First-principles data

With r²SCAN-L, we obtain for tetragonal InMgPt2 in I4/mmm (+1.5% biaxial strain in the (001) plane) an electronic DOS in a window of about ±0.2 eV centered on the Fermi energy of 0.419 states/eV per atom, a mean Fermi speed of 6.962 10⁵ m/s, a strain-induced change in total energy of 4.053 meV/atom and an average in-plane stress (tensile positive) of 1.646 GPa. With r²SCAN, we obtain for beta1-HV2 an electronic DOS in a window of about ±0.2 eV centered on the Fermi energy of 0.698 states/eV per atom, a mean Fermi speed of 3.565 10⁵ m/s, a direction-averaged Drude plasma frequency of 5.673 eV and a directionally averaged resistivity–mean free path product of 6.911 10⁻¹⁶ Ω m². With LDA, we obtain for tetragonal AgCu2Zn3 in P4/mmm an electronic DOS in a window of about ±0.2 eV centered on the Fermi energy of 0.243 states/eV per atom. Calculations on tetragonal NbRuTa2 in P4/mmm (-2.25% biaxial strain in the (100) plane, other dimensions held) with SCAN yield an electronic DOS in a window of about ±0.2 eV centered on the Fermi energy of 0.462 states/eV per atom, a mean Fermi speed of 6.120 10⁵ m/s, a strain-induced change in total energy of 29.21 meV/atom and an average in-plane stress (tensile positive) of -13.22 GPa. With GGA-PBEsol, we obtain for tetragonal Bi4CdGe2Zn in I-4 an electronic DOS in a window of about ±0.2 eV centered on the Fermi energy of 0.132 states/eV per atom. With r²SCAN, we obtain for tetragonal NbPtRu2 in P4/mmm (+3.38% shear strain between [100] and [001]) an electronic DOS in a window of about ±0.2 eV centered on the Fermi energy of 0.704 states/eV per atom, a mean Fermi speed of 4.901 10⁵ m/s, a strain-induced change in total energy of 11.71 meV/atom and a shearing stress (τ) of 7.528 GPa. Calculations on AgCu3Ga2 in P3m1 with LDA yield an electronic DOS in a window of about ±0.2 eV centered on the Fermi energy of 0.296 states/eV per atom. Calculations on B2 ScZn in Pm-3m with GGA-PBEsol yield an electronic DOS in a window of about ±0.2 eV centered on the Fermi energy of 0.958 states/eV per atom, a direction-averaged Drude plasma frequency of 4.461 eV and a directionally averaged resistivity–mean free path product of 10.22 10⁻¹⁶ Ω m². Calculations on hexagonal IrLu in P63/mmc with AM05 yield an electronic DOS in a window of about ±0.2 eV centered on the Fermi energy of 0.959 states/eV per atom and a mean Fermi speed of 3.759 10⁵ m/s. Calculations on monoclinic La4S2SeSi in P2/m with rSCAN yield an electronic DOS in a window of about ±0.2 eV centered on the Fermi energy of 0.401 states/eV per atom. Calculations on tetragonal GaMoRh6 in P4/mmm with r²SCAN+SOC yield an electronic DOS in a window of about ±0.2 eV centered on the Fermi energy of 0.606 states/eV per atom. Calculations on hexagonal AsSn in P63/mmc with r²SCAN yield an electronic DOS in a window of about ±0.2 eV centered on the Fermi energy of 0.244 states/eV per atom, a direction-averaged Drude plasma frequency of 5.731 eV, a free-carrier plasma energy in the ab plane of 5.029 eV, a free-carrier plasma energy in the c direction of 6.926 eV, a directionally averaged resistivity–mean free path product of 17.56 10⁻¹⁶ Ω m² and a resistivity–mean free path product in the basal plane of 21.89 10⁻¹⁶ Ω m². Calculations on cubic MgNY3 in Pm-3m (+3% biaxial strain in the (001) plane) with SCAN (remark: doubtful: the average over energy may be far from the value at the Fermi level itself, and can even change the other way) yield an electronic DOS in a window of about ±0.2 eV centered on the Fermi energy of 0.751 states/eV per atom. Calculations on rhombohedral La2RhTe in R-3m with GGA-PBEsol yield an electronic DOS in a window of about ±0.2 eV centered on the Fermi energy of 0.627 states/eV per atom, a mean Fermi speed of 4.304 10⁵ m/s, a VRH shear modulus G of 27.22 GPa, an E_Hill of 71.82 GPa, a C11 of 100.6 GPa and a C12 of 43.43 GPa. With WC, we obtain for tetragonal Al2CaZn2 in I4/mmm an electronic DOS in a window of about ±0.2 eV centered on the Fermi energy of 0.359 states/eV per atom. Calculations on Sn2Si3C3 in Pm (+1% biaxial strain in the (100) plane, other dimensions held) with GGA-PBEsol yield an electronic DOS in a window of about ±0.2 eV centered on the Fermi energy of 0.194 states/eV per atom, a strain-induced change in total energy of 2.268 meV/atom and an average in-plane stress (tensile positive) of 2.335 GPa. Calculations on SrN2 in I4/mmm with GAM yield an electronic DOS in a window of about ±0.2 eV centered on the Fermi energy of 0.539 states/eV per atom, a mean Fermi speed of 4.834 10⁵ m/s, a direction-averaged Drude plasma frequency of 4.752 eV, a free-carrier plasma energy in the ab plane of 3.951 eV, a free-carrier plasma energy in the c direction of 6.044 eV and a directionally averaged resistivity–mean free path product of 11.81 10⁻¹⁶ Ω m². With r²SCAN+rVV10, we obtain for tetragonal CaHg2Mg2 in I4/mmm an electronic DOS in a window of about ±0.2 eV centered on the Fermi energy of 0.483 states/eV per atom. Calculations on tetragonal MgPd2ScY in I-4m2 with HSE06 yield an electronic DOS in a window of about ±0.2 eV centered on the Fermi energy of 0.589 states/eV per atom. With GGA-PBEsol, we obtain for tetragonal AuPtTi in I4mm an electronic DOS in a window of about ±0.2 eV centered on the Fermi energy of 0.471 states/eV per atom, a mean Fermi speed of 3.995 10⁵ m/s, a VRH shear modulus G of 58.68 GPa, an E_Hill of 160.5 GPa, a C11 of 236.8 GPa and a C12 of 214.1 GPa. Calculations on trigonal CScTeY in P-3m1 with AM05 yield an electronic DOS in a window of about ±0.2 eV centered on the Fermi energy of 0.269 states/eV per atom. With PBEsol+SOC, we obtain for hexagonal Cu3Ru5 in P-6m2 (on the lattice of Ru5Pt3) an electronic DOS in a window of about ±0.2 eV centered on the Fermi energy of 0.806 states/eV per atom. With PBEsol+SOC, we obtain for tetragonal CuIn2 in I4/mcm (on the lattice of AuIn2) an electronic DOS in a window of about ±0.2 eV centered on the Fermi energy of 0.407 states/eV per atom. With HSE06, we obtain for orthorhombic Rh5Ta3 in Cmmm (+1.6% biaxial strain in the (001) plane, other dimensions held) an electronic DOS in a window of about ±0.2 eV centered on the Fermi energy of 0.457 states/eV per atom, a strain-induced change in total energy of 13.54 meV/atom and an average in-plane stress (tensile positive) of 8.606 GPa. With r²SCAN, we obtain for trigonal Ag2Al3Cu in P3m1 an electronic DOS in a window of about ±0.2 eV centered on the Fermi energy of 0.258 states/eV per atom, a direction-averaged Drude plasma frequency of 6.739 eV, a free-carrier plasma energy in the ab plane of 6.976 eV, a free-carrier plasma energy in the c direction of 6.237 eV, a directionally averaged resistivity–mean free path product of 11.38 10⁻¹⁶ Ω m² and a resistivity–mean free path product in the basal plane of 10.34 10⁻¹⁶ Ω m². Calculations on monoclinic Ag3NiPd in P2/m (at 8 GPa) with GGA-PBEsol yield an electronic DOS in a window of about ±0.2 eV centered on the Fermi energy of 0.543 states/eV per atom. With GGA-PBEsol, we obtain for monoclinic Au2CdSeSnTe3 in Cm an electronic DOS in a window of about ±0.2 eV centered on the Fermi energy of 0.126 states/eV per atom, a VRH shear modulus G of 13.28 GPa, an E_Hill of 36.52 GPa, a Poisson's ratio νH in the Hill approximation of 0.375, a polycrystalline longitudinal elastic wave velocity vl of 3.025 km/s and a polycrystalline transverse sound velocity of 1.351 km/s. Calculations on MgZnSi in F-43m (on the lattice of MgZnGa) with LDA (VWN) yield an electronic DOS in a window of about ±0.2 eV centered on the Fermi energy of 0.194 states/eV per atom and a mean Fermi speed of 7.898 10⁵ m/s. With r²SCAN+rVV10, we obtain for orthorhombic LuO3 in Cmcm (+1% biaxial strain in the (001) plane) an electronic DOS in a window of about ±0.2 eV centered on the Fermi energy of 1.087 states/eV per atom, a strain-induced change in total energy of 0.868 meV/atom and an average in-plane stress (tensile positive) of 1.306 GPa. With r²SCAN+D3(BJ), we obtain for La2TiNbGe2 in P-4m2 an electronic DOS in a window of about ±0.2 eV centered on the Fermi energy of 0.860 states/eV per atom. Calculations on tetragonal Ru2TaV3 in P4/mmm with WC yield an electronic DOS in a window of about ±0.2 eV centered on the Fermi energy of 1.197 states/eV per atom. With GGA-PBEsol, we obtain for SrHg2Ge2 in I4/mmm (on the lattice of SrHg2In2) an electronic DOS in a window of about ±0.2 eV centered on the Fermi energy of 0.328 states/eV per atom.